## Hf$_{2}$TiGeO$_{8}$ (P1, #1)
MACE-MPA-0+D3(BJ) (machine-learned potential) results
enthalpy of mixing ΔH$_{mix}$ from the Pc end members HfTiO$_{4}$ and HfGeO$_{4}$: 5.716 meV per atom